Computed values

Au at the Σ7 [-111] symmetric tilt boundary with a (321) boundary plane in bcc Mo, substituting on the most compressed Mo site, one solute atom per 0.93 nm²; r2SCAN (remark: this method missed its lab check); energy change on moving the solute from a substitutional site in bulk Mo to the segregation site: -1.05 eV